{"formula": "monoclinic hafnium dioxide", "sg": "P21/c, No. 14", "case": "technetium incorporated on the hafnium sublattice, net spin 1 μB at charge +2 and 2 μB at charge +1", "xc": "DD-r²SCAN + one-dimensional multiphonon theory with HSE06 coupling", "remark": "the host also self-traps holes; such values missed their lab check badly, and real capture can be far faster", "direct multiphonon hole capture cross-section at 300 K, charge state +1 [cm²]": 6.8e-19}